Simulation summary

SrCdH4F8 (space group F222) / DFT-LDA (remark: doubtful) / directional harmonic mean hole mass ⟨1/m<sub>h</sub>*⟩⁻¹: 6.668 m_0
BiAgBaS₃ (space group P2₁/m) / HLE17 (remark: doubtful) / directional harmonic mean hole mass ⟨1/m<sub>h</sub>*⟩⁻¹: 1.821 m_0
In2Al3GaAs4Sb2 (space group P1) / TASK / directional harmonic mean hole mass ⟨1/m<sub>h</sub>*⟩⁻¹: 0.203 m_0
BaSrSO (space group I-4m2, #119) / DFT (r2SCAN) (remark: doubtful) / directional harmonic mean hole mass ⟨1/m<sub>h</sub>*⟩⁻¹: 0.758 m_0
SbPS<sub>4</sub> (space group C222<sub>1</sub>, #20) / DFT (PBEsol) / directional harmonic mean hole mass ⟨1/m<sub>h</sub>*⟩⁻¹: 0.818 m_0
Sb<sub>8</sub>Se<sub>5</sub>STe<sub>6</sub> (space group Cm, #8) / rev-vdW-DF2 (remark: doubtful: the gap is so narrow that the bands may be inverted) / directional harmonic mean hole mass ⟨1/m<sub>h</sub>*⟩⁻¹: 0.162 m_0
InSiTe<sub>3</sub> (space group P-31m, #162), ultrathin sheet, number of layers: 3 / rev-vdW-DF2 / directional harmonic mean hole mass ⟨1/m<sub>h</sub>*⟩⁻¹: 0.289 m_0
RbTlTaSBr<sub>5</sub> (space group Imm2, #44) / DFT (r2SCAN) (remark: doubtful) / directional harmonic mean hole mass ⟨1/m<sub>h</sub>*⟩⁻¹: 1.274 m_0
CoRhTe<sub>2</sub>Br<sub>2</sub> (space group Pm, #6) / LDA+U (remark: doubtful) / directional harmonic mean hole mass ⟨1/m<sub>h</sub>*⟩⁻¹: 1.051 m_0
N<sub>2</sub>SI<sub>2</sub> (space group P2<sub>1</sub>/c, #14), ultrathin sheet, number of layers: 1 / r²SCAN+D3(BJ) / directional harmonic mean hole mass ⟨1/m<sub>h</sub>*⟩⁻¹: 0.799 m_0
SbSeO (space group C2, #5), ultrathin sheet, number of layers: 1 / DFT (PBEsol) / directional harmonic mean hole mass ⟨1/m<sub>h</sub>*⟩⁻¹: 0.272 m_0
Cd3HgSe4 (space group Amm2) / MS2 / directional harmonic mean hole mass ⟨1/m<sub>h</sub>*⟩⁻¹: 0.116 m_0
Cd<sub>5</sub>Hg<sub>3</sub>O<sub>8</sub> (space group P1, #1) / rev-vdW-DF2 (remark: doubtful) / directional harmonic mean hole mass ⟨1/m<sub>h</sub>*⟩⁻¹: 1.070 m_0
In<sub>2</sub>GaAl<sub>2</sub>Sb<sub>5</sub> (space group I-4m2, #119) / MS0 / directional harmonic mean hole mass ⟨1/m<sub>h</sub>*⟩⁻¹: 0.096 m_0
CsAgS3 (space group C2/c) / r²SCAN+D3(BJ) / directional harmonic mean hole mass ⟨1/m<sub>h</sub>*⟩⁻¹: 1.518 m_0
InAl<sub>4</sub>N<sub>4</sub>Sb (space group I-4, #82) / hybrid DFT (HSE06) (remark: doubtful) / directional harmonic mean hole mass ⟨1/m<sub>h</sub>*⟩⁻¹: 1.707 m_0